Formula & System & Theory & Remark & Stable charge q for E$_F$ at the VBM of monoclinic HfO$_2$ [e] & Lowest-energy charge state with E$_F$ at the CBM of monoclinic HfO$_2$ [e] \\
\hline
interstitial H near the interface of monoclinic HfO2(001) on amorphous SiO2 & 0.6 Å into the monoclinic HfO2 from interface 2, bonded to 1 O at charge +2, bonded to 1 Hf + 1 Si at charge -1 & r²SCAN & one site in one model; shallow levels aren't counted; its depth differs with its charge & 1 & -1 \\